Calculated properties

## unmodified (10-10) surface of B4-type (wurtzite) ZnO, ligand transfer O* + TiF4 → O-TiF3* + F*, which hands F to a top Zn atom (originally bonded to 3 O), 1.34 nm² cell
r²SCAN+rVV10 results
remark: the saddle may be that of another motion
fluorine-zinc distance in the transition-state geometry, for the bond that forms: 1.92 Å
titanium-oxygen distance in the transition-state geometry, for the bond that forms: 1.95 Å
Ti-F separation at the saddle point (bond broken in the reaction): 3.44 Å
lower limit of the imaginary vibrational frequency at the transition state: 40 1/cm